Simulation summary

HSE gives the (11-20) surface of ScAlN2 (P3m1) (10.0 Å film) an E_vac − E_VBM of 4.93 eV. GGA-PBE gives Li4Bi2NbSbO12 (Imm2, #44) a volumetric mass density of 4.559 g/cc, an average nearest-neighbor distance of 1.943 Å, a lattice constant a of 6.936 Å, a lattice constant b of 11.81 Å, a lattice constant c of 7.577 Å and an average distance from Nb to its 5 nearest neighbors of 1.963 Å. GGA-PBEsol predicts that RbMnSb (100) (P4/nmm, #129) (11.5 Å film) (remark: not the ground state) has an E_vac − EF of 2.54 eV. GGA-PBEsol gives the (11-20) surface of HfWCN (P3m1) (8.9 Å film) a surface energy per unit area of 3.08 J/m². r²SCAN predicts that ordered Sn0.5Ge0.5 (10-10) (P-3m1, #164) (3.7 Å film, hydrogen-capped) has a calculated direct band gap of 0.587 eV. GGA-PBEsol gives Cd2Mg3Hg5S8TeSe (Pm, #6) a heat of formation of -0.57 eV/atom. HSE06@PBE predicts that B3As2Sb (100) (Imm2, #44) (6.9 Å film) has a calculated electronic band gap of 1.17 eV. GGA-PBEsol gives PtNi2CuAl6 (11-20) (P3m1, #156) (4.1 Å film) a surface energy per unit area of 1.65 J/m². PET-OMat-S (machine-learned potential) gives a Ta atom occupying a vanadium lattice site (Ta_V) in Zr3VN4 (P4/mmm, #123) (1 in 4) a substitutional energy of -0.07 eV. PET-OMat-S (machine-learned potential) gives a Si atom occupying a C lattice site (Si_C) in HfNbC2 (P3m1, #156) (1 in 18) a substitutional energy of 1.91 eV. When NiSi (Pnma) is measured, the work function is 4.7 eV. GGA-PBE gives B31 nickel monosilicide (001) (13.8 Å film) an E_vac − EF of 4.33 eV. GGA-PBEsol predicts that Au2InSnBi2 (R3m, #160) has an average volume per atom of 26.2 A^3/atom. HSE predicts that In2Ga3As4Sb (11-20) (R3m, #160) (8.4 Å film) has a conduction band minimum below the vacuum level of 3.62 eV. SevenNet-l3i5 (machine-learned potential) predicts that the neutral Ag vacancy (V_Ag) (10-fold site) in Na3Ag3O2I2 (P-4m2, #115) (30-atom cell, from the pure elements) has a defect formation enthalpy ΔHf of -0.06 eV. revPBE predicts that WGeSi (110) (I4mm, #107) (4.6 Å film) (remark: doubtful: it includes the strain energy of another functional's geometry) has a surface energy per unit area of 1.79 J/m². GGA-PBE gives Pt substituting for Cu in Cu2InGaO4 (P-3m1) (1 in 8) a total magnetization of the cell of 1 Bohr magnetons and a largest atomic spin magnetic moment of 0.196 Bohr magnetons.